Q: What does TASK give for a free-standing 2D crystal of PbO (P63mc) (2 layers)?
A: The conduction-band effective mass is 0.60 m_0.

Q: What does r2SCAN+SOC give for TiPtAu (I4mm) (remark: doubtful: it includes the strain energy of another functional's geometry)?
A: The ΔEf is -0.78 eV per atom.

Q: What does r²SCAN give for a slab model of the (11-20) surface of MgSn2As2 (about 8 Å thick (on the ordered crystal's own axes), with Ge for the outermost Sn)?
A: The VBM depth below vacuum is 4.83 eV.

Task: estimate the HSE result for SnZn3S4 (P-43m) (remark: doubtful: the cell is unstable against strain in DFT).
Answer: elastic tensor component C11 76.98 GPa, elastic tensor component C12 52.88 GPa and elastic tensor component C44 -20.57 GPa